Compound & Space group & Case & Method & DOS within ~0.4 eV of E$_F$ [states/eV per atom] \\
\hline
SnMoS2Se2 & P1 & Sb substituting for S (site 1 of 4), 1 in 12 & EV93 & 0.326 \\